amorphous ternary oxide containing gallium and zinc in a mole ratio of 1 to 5, Zn atom (bonded to 3 O; to 4 O without the defect; 2.48 Å from the defect) at an O vacancy (charge 0; the missing O was bonded to 2 Ga and 1 Zn; nearest metals Ga at 1.6 Å, Ga at 1.8 Å, Zn at 2.5 Å, Zn at 3.0 Å and Zn at 3.4 Å) by LAK on r²SCAN geometries (remark: such values missed their lab check; a learned potential made the glass) => ⁶⁷Zn C_Q 44.9 MHz